Computed values

Q: What does r²SCAN, Reuss's bound at 300 K give for ordered Ga1.5Al1.5O4 (Cm)?
A: The r2SCAN-calculated K_Reuss at 300 K is 134.5 GPa.

Q: What does r²SCAN, Reuss's bound at 300 K give for Ge11 Ni18 Sc6 (Immm)?
A: The r2SCAN-calculated K_Reuss at 300 K is 153.2 GPa.

Task: estimate the r²SCAN, Reuss's bound at 300 K result for As1 Co1 Mn1 (F-43m).
Answer: r2SCAN-calculated K_Reuss at 300 K 113.9 GPa

Q: What does r²SCAN, Reuss's bound at 300 K give for Hf1 O6 Pt2 (Pnnm)?
A: The r2SCAN-calculated K_Reuss at 300 K is 218.0 GPa.

Q: What does r²SCAN, Reuss's bound at 300 K give for Co16 Lu5 Zr3 (P-43m)?
A: The r2SCAN-calculated K_Reuss at 300 K is 132.6 GPa.

Task: estimate the r²SCAN, Reuss's bound at 300 K result for cobalt dioxide (CoO2) (Pnma).
Answer: r2SCAN-calculated K_Reuss at 300 K 123.2 GPa

Task: estimate the r²SCAN, Reuss's bound at 300 K result for Al3 Ta3 Ti1 (P-6m2).
Answer: r2SCAN-calculated K_Reuss at 300 K 160.6 GPa

Q: What does r²SCAN, Reuss's bound at 300 K give for Co4 Lu1 Y1 (F-43m)?
A: The r2SCAN-calculated K_Reuss at 300 K is 113.3 GPa.

Task: estimate the r²SCAN, Reuss's bound at 300 K result for Ge1 Mn1 O4 (Pmn21).
Answer: r2SCAN-calculated K_Reuss at 300 K 239.3 GPa

Q: What does r²SCAN, Reuss's bound at 300 K give for ordered Hf0.75Zr0.25O2 (I-42m)?
A: The r2SCAN-calculated K_Reuss at 300 K is 176.7 GPa.

Q: What does r²SCAN, Reuss's bound at 300 K give for B2 C14 Ca1 (Cmmm)?
A: The r2SCAN-calculated K_Reuss at 300 K is 52.4 GPa.

Task: estimate the r²SCAN, Reuss's bound at 300 K result for Al1 As1 Si2 (P3m1).
Answer: r2SCAN-calculated K_Reuss at 300 K 83.1 GPa

Q: What does r²SCAN, Reuss's bound at 300 K give for Ge2 Nd2 Pb1 Zn6 (Amm2)?
A: The r2SCAN-calculated K_Reuss at 300 K is 71.6 GPa.

Q: What does r²SCAN, Reuss's bound at 300 K give for Os11IrSi12 (P1)?
A: The r2SCAN-calculated K_Reuss at 300 K is 206.7 GPa.

Task: estimate the r²SCAN, Reuss's bound at 300 K result for magnesium thioaluminate (MgAl2S4) (Cmcm).
Answer: r2SCAN-calculated K_Reuss at 300 K 28.9 GPa

Task: estimate the r²SCAN, Reuss's bound at 300 K result for AlTaO4 (I41md).
Answer: r2SCAN-calculated K_Reuss at 300 K 227.9 GPa

Task: estimate the r²SCAN, Reuss's bound at 300 K result for N5 O1 P1 Si3 (P1).
Answer: r2SCAN-calculated K_Reuss at 300 K 140.1 GPa

Task: estimate the r²SCAN, Reuss's bound at 300 K result for HfZrCu2 (P1).
Answer: r2SCAN-calculated K_Reuss at 300 K 126.2 GPa

Task: estimate the r²SCAN, Reuss's bound at 300 K result for Al3 Fe4 (I4/mmm).
Answer: r2SCAN-calculated K_Reuss at 300 K 131.7 GPa

Task: estimate the r²SCAN, Reuss's bound at 300 K result for Co1 Mn1 Zn2 (Immm).
Answer: r2SCAN-calculated K_Reuss at 300 K 110.9 GPa

Q: What does r²SCAN, Reuss's bound at 300 K give for O1 S1 Si1 (I41/a)?
A: The r2SCAN-calculated K_Reuss at 300 K is 15.7 GPa.

Task: estimate the r²SCAN, Reuss's bound at 300 K result for Al1 Be2 Cu1 O4 (P-3m1).
Answer: r2SCAN-calculated K_Reuss at 300 K 194.9 GPa

Task: estimate the r²SCAN, Reuss's bound at 300 K result for calcium metagermanate (CaGeO3) (I41/a).
Answer: r2SCAN-calculated K_Reuss at 300 K 122.9 GPa
Measurements on CaGeO3 (I41/a) find a bulk modulus of 124 GPa (garnet).

Q: What does r²SCAN, Reuss's bound at 300 K give for spinel zinc cobaltite?
A: The r2SCAN-calculated K_Reuss at 300 K is 221.8 GPa.